Calculated properties

## platinum dialuminide [#225], CaF2-type, (100) biaxial tension, equal in-plane strains, zero out-of-plane normal stress
RPBE results
remark: past the first instability in r2SCAN
in-plane Cauchy stress (σ_1 + σ_2)/2 under 12% biaxial strain: 15.6 GPa
in-plane Cauchy stress (σ_1 + σ_2)/2 under 14% biaxial strain: 17.0 GPa
in-plane Cauchy stress (σ_1 + σ_2)/2 under 16% biaxial strain: 18.1 GPa
in-plane Cauchy stress (σ_1 + σ_2)/2 under 18% biaxial strain: 19.0 GPa
in-plane Cauchy stress (σ_1 + σ_2)/2 under 20% biaxial strain: 19.6 GPa
in-plane Cauchy stress (σ_1 + σ_2)/2 under 22% biaxial strain: 19.8 GPa

## indium gallium zinc oxide [#160], P dopant on a Ga site, ordered model, q = +2, n_def = 1×10²⁰ cm⁻³, without phonon-carrier scattering
PBEsol (partly with r2SCAN force constants) + T-matrix and Boltzmann transport results
remark: the same calculation in r2SCAN missed its lab check on dopants that give free carriers; the defect's scattering is probably a little low; the real, disordered material conducts heat much less well
average phonon-defect scattering rate at 0.5 THz: 0.018 ns⁻¹